Computed values

## orthorhombic TmAgSe2 [Pnma]
DFT (r2SCAN) results
remark: 4f moments left out
net magnetic moment μ: 0.00 Bohr magnetons per atom

## orthorhombic NiPdSi [Pnma]
DFT (r2SCAN) results
volume per atom: 12.4 Å^3/atom

## triclinic Sr8InSn7O24 [P-1], (010)-oriented surface
DFT (r2SCAN) results
surface energy per unit area: 1.22 J m-2

## monoclinic CsAlSnO4 [P2_1]
DFT (r2SCAN) results
modulus of rigidity: 18 GPa
Young's modulus: 47 GPa